| crystal | case | method | remark | relative contribution of the named vibration to the band [%] |
|---|---|---|---|---|
| amorphous SiO2 with 4.1 Si-CH3 per nm² | band of the Si-C stretch of CH3 bonded to Si (mixed with the motion of the slab's own bonds; 4 modes per cell), A_cell = 1.5 nm² | r2SCAN+rVV10 | one small patch, and a learned potential made the glass; less sure, as it couples to atoms that were held | 59 |
| β-Si3N4(0001) with 6.0 NH2 and 6.0 NH per nm² | band of the rock of NH2 bonded to Si (mixed with the Si-N stretch of NH2 bonded to Si; motion of the slab's own bonds; the higher in wavenumber of 2 such; 6 modes per cell) at the reacting site after the step N-MoF5* + NH3 → N-MoF4(NH2)* + HF (earlier: MoF6 binds at N-H and loses F as HF; one surface proton had also moved), 1.5 nm² cell | r2SCAN+rVV10 | the product may have lower forms; less sure, as it couples to atoms that were held | 73 |
| H/Si(001)-(2×1) (fully covered apart from the reacting sites) | band of the antisymmetric deformation of SiH3 bonded to Ge (mixed with the antisymmetric deformation of SiH3 bonded to Si; 2 modes per cell) at the reacting site after the step Si2H6(g) → SiH3* + SiH3* (at the two atoms of one dimer (bare Si and bare Ge)), A_cell = 2.4 nm² | r2SCAN+rVV10 | the product may have lower forms | 56 |